[DFT (PBEsol)] OH-terminated α-cristobalite SiO2(101) with 4.9 single Si-OH groups per nm², band of the Mo-Cl stretch of Cl bonded to Mo (one mode per cell) at the reacting site after the step O-MoCl3(OH)* + H2O → O-MoCl2(OH)2* + HCl (earlier: MoCl5 binds at O-H and loses Cl as HCl, then H2O replaces the grafted group's Cl with OH, releasing HCl), 1.6 nm² cell (remark: the product may have lower forms): mean length of the stretching bonds = 2.264 Å